DFT results

Task: estimate the PBEsol+U result for Pb2SnTiO6 [P4mm] (remark: doubtful: it includes the strain energy of another functional's geometry).
Answer: structural energy difference relative to the P4/mmm form -10.14 meV/atom

Task: estimate the PBEsol result for a sheet of In3AlGa2Se6 (+1.2% biaxial strain in its plane) (remark: doubtful).
Answer: CBM depth below vacuum 4.5 eV